Calculated properties

| formula | case | functional | largest persistent d-electron local moment in the paramagnet [μ_B] | largest instantaneous d-shell moment m_inst [μ_B] | quasiparticle mass enhancement |
|---|---|---|---|---|---|
| oP10-B4Fe | under biaxial strain of -3% in the (001) plane | PBEsol+DMFT | 0.130 | 1.573 | 1.135 |